Q: What does GGA-PBE give for NiCu$_{3}$ [Fm-3m, #225]?
A: The electronic density of states near the Fermi level (within about 0.2 eV) is 0.439 states/eV per atom and the average electron speed at the Fermi level is 5.590 10⁵ m/s.

Q: What does LDA give for Sn$_{3}$Si$_{4}$C$_{3}$Ge$_{4}$ [R3m, #160]?
A: The electronic density of states near the Fermi level (within about 0.4 eV) is 0.280 states/eV per atom.

Task: estimate the rev-vdW-DF2 result for ordered Ge$_{0.5}$Sn$_{0.5}$C [P-6m2, #187] (remark: without LO-TO splitting).
Answer: highest phonon wavenumber at q = 0 (without LO–TO splitting) 849 cm⁻¹

Q: What does PBEsol+D3(BJ) give for clinopyroxene MgGeO$_{3}$ [C2/c, #15] (pressure: 1.5 GPa)?
A: The orientationally averaged effective hole mass (harmonic average) is 1.892 m₀.

Q: What does HSE06@PBE give for CsTlCl$_{3}$ [Fm-3m, #225] (+1% [111] uniaxial strain)?
A: The computed band gap E$_{g}$ is 1.6 eV.
When unstrained CsTlCl3 (perovskite) is measured, the optical gap is 2.5 eV (approximate).

Task: estimate the LAK result for Co$_{2}$In [P6$_{3}$/mmc, #194] (pressure: 16 GPa).
Answer: electronic density of states near the Fermi level (within about 0.2 eV) 0.880 states/eV per atom, degree of spin polarisation around E$_{F}$ -69.40 % and largest atomic spin magnetic moment 1.947 Bohr magnetons

Task: estimate the GGA-PBE result for Cd$_{2}$TiSiO$_{6}$ [P4/mmm, #123].
Answer: cell volume per atom 11 Å³ per atom

Task: estimate the SevenNet-0 (machine-learned potential) result for Sr$_{2}$TiSnO$_{6}$ [I4/m, #87] (pressure: 4 GPa).
Answer: cell volume per atom 13 Å³ per atom